Compound; Symmetry; Case; Functional; Remark; Result
interstitial H near the a-Hf₀.₅Zr₀.₅O₂/a-SiO₂ interface; -; 4.5 Å into the amorphous Hf0.5Zr0.5O2 from interface 1, bonded to 1 O at charge +2, bonded to 1 Hf + 1 Zr at charge -2; DFT-r2SCAN; "one site in one model; shallow levels aren't counted; its depth differs with its charge"; "equilibrium charge state for E_F = E_VBM of a-Hf₀.₅Zr₀.₅O₂ 1 e; stable charge state with the Fermi level at the conduction band minimum of a-Hf₀.₅Zr₀.₅O₂ -1 e"
amorphous InZnO_x (In/Zn = 1/3); -; "O atom (neighbours Zn at 1.95 Å (which has 4 O), Zn at 2.01 Å (4 O), Zn at 2.01 Å (3 O), In at 2.08 Å (5 O); 2.77 Å from the defect) at an O vacancy (charge 0; the missing O was bonded to 1 In and 3 Zn; nearest metals Zn at 1.6 Å, Zn at 1.8 Å, In at 1.9 Å, Zn at 3.1 Å and Zn at 3.2 Å), 1 eV broadening, energy scale calibrated to ZnO's measured peak"; LAK with a full core hole on r²SCAN geometries; "such values missed their lab check; a learned potential made the glass; it may ionize in a larger cell"; "X-ray absorption onset E_onset at the O K edge (0.25 Mb criterion) 531.61 eV; O K-edge absorption centroid position in the 528–548 eV window 538.88 eV; O K-edge XAS peak position (1st of 4 peaks) 533.6 eV; energy position of oxygen K-edge XANES peak 2 of 4 538.6 eV; energy position of peak 3 of 4 in the O K-edge absorption spectrum 543.5 eV; O K-edge NEXAFS peak position (4th of 4) 547.2 eV"
a-InGaZnO₄ obtained at a quenching rate of 3 K ps⁻¹; -; "O atom (bonded to 1 In, 1 Ga and 1 Zn; 2.79 Å from the defect) at interstitial H (charge -1; as H on metal; nearest metals In at 1.9 Å, Zn at 1.9 Å, Zn at 2.5 Å, In at 3.2 Å and In at 3.3 Å)"; DFT-r2SCAN; "such values missed their lab check; a learned potential made the glass; usually not the lowest form at this charge; includes a lasting rearrangement of the glass"; "C_Q (e²qQ/h) of ¹⁷O -4.64 MHz; EFG asymmetry parameter η 0.82"
pristine TiN(100) after an uptake of 8.4 F atoms nm⁻²; -; recoil ejection of F from the surface, kick along the outward normal to the F atom, which has 1 F-Ti bond to the surface and is outermost, 0.71 nm² cell at 0 K; DFT-r2SCAN; not checked against measurements; energy to remove a neutral F atom to infinity without relaxation 5.78 eV
ZnO; -; complex formed by a Cu-on-Zn substitution and H at an interstitial site, charge +1, Cs symmetry, local vibrational mode: the 2nd highest of 4, a bend or wag of H across its bond to O; RPBE at r²SCAN's lattice; -; harmonic frequency ω 703 cm-1
α-quartz SiO2; P3221; interstitial Au, net spin 1 μB at charge 0 and 0 μB at charge -1, in a metastable form at charge 0; HISS; "one charge is never the lowest (negative U); such values missed their lab check"; "emission FWHM at 0 K for electron capture in charge state 0 0.58 eV; photoluminescence linewidth at 0 K for recombination of a valence-band hole with the defect in charge state -1 0.56 eV"
amorphous In-Ga-Zn oxide (In:Ga:Zn = 5:1:6); -; "Zn atom (bonded to 4 O; to 5 O without the defect; 3.75 Å from the defect) at interstitial H (charge -1; as a hydroxyl; nearest metals Zn at 2.4 Å, In at 2.6 Å, In at 2.8 Å, In at 2.9 Å and In at 3.1 Å)"; DFT-r2SCAN; "such values missed their lab check; a learned potential made the glass; metals trap two of the electrons, and in HSE06 such forms are almost never as stable as charge +1; includes a lasting rearrangement of the glass"; "⁶⁷Zn C_Q 22.8 MHz; EFG asymmetry parameter η 0.59"
Si; Fd-3m; ordered alloy with B on 1 of 32 Si sites, neutral Si31B cell of symmetry I-43m, in tension along [111], other stresses relaxed; DFT-r2SCAN; "not checked against measurements; earlier instabilities weren't tested; the crystal gives way abruptly"; "ideal tensile strength σ_ideal at the first Cauchy stress maximum 21.7 GPa; engineering strain corresponding to the ideal tensile strength 16.9 %"